DFT results

rev-vdW-DF2 run on SnGe₇ (Pm, #6) finished: density of states within about 0.4 eV of the Fermi energy = 0.085 states/eV per atom
GGA-PBEsol run on Ge₃Si₇C₂ (P3m1, #156) finished: density of states within about 0.4 eV of the Fermi energy = 0.130 states/eV per atom
r2SCAN+SOC run on Al₃NiRh₂TiHf₂ (Amm2, #38), neutral aluminum on the rhodium site, supercell of 27 atoms finished: density of states within about 0.4 eV of the Fermi energy = 0.399 states/eV per atom
GGA-PBEsol run on TiHfAsP (P6₃mc, #186), neutral titanium vacancy, supercell of 32 atoms finished: density of states within about 0.4 eV of the Fermi energy = 0.418 states/eV per atom
HSE run on Ga₆Cu₆Zr (C2/m, #12), neutral gallium vacancy (site 2 of 3), supercell of 26 atoms finished: density of states within about 0.4 eV of the Fermi energy = 0.261 states/eV per atom
HSE run on ZrS (zirconium monosulfide) (P4/nmm, #129) finished: density of states within about 0.4 eV of the Fermi energy = 0.494 states/eV per atom
r²SCAN run on Au₄Pd₄Cr (I4/mmm, #139), neutral chromium on the gold site, supercell of 27 atoms (remark: not the ground state) finished: density of states within about 0.4 eV of the Fermi energy = 0.705 states/eV per atom, DOS spin polarization near EF = 44.52 %, total spin magnetic moment of the cell = 15.97 μ_B, highest spin magnetic moment among all atomic sites = 3.706 μ_B
HSE12s run on In₄Ba₃Ge₂ (C2/m, #12), neutral indium vacancy (next to 1 Ge and 2 In), supercell of 27 atoms finished: density of states within about 0.4 eV of the Fermi energy = 0.301 states/eV per atom
GGA-PBEsol run on Ni₂PtCo (P4/mmm, #123) finished: density of states within about 0.4 eV of the Fermi energy = 1.346 states/eV per atom, DOS spin polarization near EF = -60.52 %, polycrystalline shear modulus in the Voigt-Reuss-Hill approximation = 113.0 GPa, aggregate Young's modulus Y (VRH) = 292.7 GPa, elastic modulus C11 = 340.3 GPa, elastic modulus C12 = 183.2 GPa
GGA-PBEsol run on ZrSc3N4 (Pm-3m), C substituting for N (next to 6 Sc), 1 in 16 (remark: doubtful) finished: density of states within about 0.4 eV of the Fermi energy = 0.140 states/eV per atom
GGA-PBEsol run on AgAu₃La₄ (Pm, #6) finished: density of states within about 0.4 eV of the Fermi energy = 0.887 states/eV per atom
rVV10 run on MoZrSeTe₃ (P3m1, #156), phosphorus atom occupying a tellurium lattice site (site 3 of 3), substituted fraction x = 1/12 finished: density of states within about 0.4 eV of the Fermi energy = 0.409 states/eV per atom
rVV10 run on Pt₂SnNbS₈ (C2/m, #12), neutral tin on the platinum site, supercell of 24 atoms (remark: doubtful: the cells may differ in a second way, such as a distortion that only some of them made, so their differences needn't come from the stated change) finished: density of states within about 0.4 eV of the Fermi energy = 0.209 states/eV per atom
HISS run on V₂WNb₃C₆ (Pm, #6), neutral vanadium vacancy (site 1 of 2), supercell of 24 atoms finished: density of states within about 0.4 eV of the Fermi energy = 0.275 states/eV per atom
SOGGA11 run on Ca₅Ge₃H (I4/mcm, #140) finished: density of states within about 0.4 eV of the Fermi energy = 0.493 states/eV per atom
r2SCAN+D3(BJ) run on VMo₃Se₈ (Pmm2, #25), sulfur atom occupying a selenium lattice site (site 2 of 4), 3.12% S-doped finished: density of states within about 0.4 eV of the Fermi energy = 0.330 states/eV per atom
HSE12s run on Al₈NiZr₂ (P4/mmm, #123), neutral aluminum on the zirconium site, supercell of 33 atoms finished: density of states within about 0.4 eV of the Fermi energy = 0.294 states/eV per atom
HSEsol run on Al₅Ag₃ (P4mm, #99), lead atom occupying an aluminum lattice site (site 5 of 5), substituted fraction x = 1/20 finished: density of states within about 0.4 eV of the Fermi energy = 0.282 states/eV per atom
r2SCAN-L run on NiAs-type AlAs (P63/mmc) finished: density of states within about 0.4 eV of the Fermi energy = 0.209 states/eV per atom
optPBE-vdW run on beta′-Mg₉Si₅, lithium atom occupying a magnesium lattice site (4-fold site), substituted fraction x = 1/18 finished: density of states within about 0.4 eV of the Fermi energy = 0.220 states/eV per atom
GGA-PBEsol run on SnFe₃Ta₂ (P6₃/mmc, #194) finished: density of states within about 0.4 eV of the Fermi energy = 1.006 states/eV per atom, DOS spin polarization near EF = 3.02 %, highest spin magnetic moment among all atomic sites = 1.570 μ_B
r2SCAN+SOC run on MoNi₂Ge₃ (Pmc2₁, #26) finished: density of states within about 0.4 eV of the Fermi energy = 0.299 states/eV per atom
GGA-PBEsol run on Pb₂NiPtO₆ (R3, #146), neutral platinum vacancy, supercell of 40 atoms (remark: not the ground state) finished: density of states within about 0.4 eV of the Fermi energy = 0.446 states/eV per atom, DOS spin polarization near EF = -1.96 %, total spin magnetic moment of the cell = 2.888 μ_B, highest spin magnetic moment among all atomic sites = 1.449 μ_B
r2SCAN+rVV10 run on PdV₇ (I4/mmm, #139), nickel atom occupying a palladium lattice site, substituted fraction x = 1/4 finished: density of states within about 0.4 eV of the Fermi energy = 1.013 states/eV per atom